According to RPBE on rescaled rev-vdW-DF2 geometries, Mo in place of one Ru atom 4.3 Å below the Al-terminated RuAl(100) surface (remark: the same calculation in rev-vdW-DF2 missed its lab check on pure metals) has an E_sub (Mo replacing Ru, solid Mo and Ru as references) of 1.04 eV. According to DD-r2SCAN, gold incorporated on the hafnium sublattice (AuHf) in HfZrO4 [Pc] (alloy with ordered site occupancies, energetically preferred defect structure taken separately for each charge) (remark: not checked against measurements) has a relaxation volume ΔV_rel of the 0 charge state of 1.2 Å3. According to CCSD(T)//ωB97X-D3(BJ), the gas-phase dissociative ionization e⁻ + SiF2ClI → SiFClI⁺ + F + 2 e⁻ (remark: not checked against measurements) has a 0 K thermochemical threshold energy of 14.44 eV. At the r2SCAN+rVV10 level, a free-standing (100) film of 8 cation layers cut from tetragonal (P42/nmc) HfO2 (indexed on a 3.6 × 3.6 × 5.2 Å cell, at +1.5% biaxial strain, bare) (remark: not checked against measurements; the film left that phase as it relaxed, and what it became depends on the search) shows a mean Bader charge of the cations in cation layer 1, counted inward from the surface and averaged over the two faces of 2.61 e, a mean Bader charge of the cations in cation layer 2, counted inward from the surface and averaged over the two faces of 2.63 e, a mean Bader charge of the cations in cation layer 3, counted inward from the surface and averaged over the two faces of 2.64 e and a mean Bader charge of the cations in cation layer 4, counted inward from the surface and averaged over the two faces of 2.65 e. At the B2GP-PLYP-D3(BJ)//ωB97X-D3(BJ) level, gaseous Fe(CO)(NO)⁻ (singlet, anion of: carbonyl(nitrosyl)iron) (remark: the triplet is spin-contaminated, so the true gap may differ much) shows a S–T gap E_triplet − E_singlet (without ZPVE) of 0.37 eV. According to ωB97M-V/SMD//B3LYP-D4, silicon nitride Si-N hydrolysis (aqueous, H2PO4⁻-assisted, cluster model Si(NH2)2(OH)-NHSiH3) (1 M etchant, 3 more waters treated explicitly, associative channel) (remark: this method missed its lab check) has a G(INT3, adduct) − G(separated reactants) at 25 °C of -12.1 kJ/mol, a G_rel of the 4th intermediate (adduct, 25 °C, separated reactants as reference) of -39.2 kJ/mol, a ΔG(TS5, Si-O breaking) at 25 °C relative to separated reactants of 10.3 kJ/mol, a ΔG of the fifth intermediate (adduct) vs. separated reactants at 25 °C of -30.8 kJ/mol, a Gibbs energy of the sixth transition state relative to the separated reactants (H transfer, 25 °C) of -3.4 kJ/mol and a Gibbs free energy change ΔG from the free reactants to the 6th intermediate (adduct) at 25 °C of -9.8 kJ/mol. According to r2SCAN+rVV10, a free-standing (111) film of 10 cation layers cut from polar orthorhombic (Pca21) ZrO2 (polar axis c, with 1 × (F⁻ added on the positive face and O replaced by F on the negative face) per 46 Å² cell) (remark: not checked against measurements) has a tensile surface stress along the 7.17 Å in-plane lattice vector (compression negative) of 4.96 N/m, a surface stress f⊥ (perpendicular to the 7.17 Å cell edge, positive for tension) of 3.07 N/m and an absolute value of the shear surface stress τxy with x parallel to the 7.17 Å lattice vector of 0.22 N/m. At the rev-vdW-DF2 level, the reaction NbBr2* + H* → NbBr* + HBr* on Si-terminated NbSi2(10-12) (remark: this method missed its lab check; the surface itself rearranges) shows an E_act vs. separately adsorbed reactants of 1.86 eV.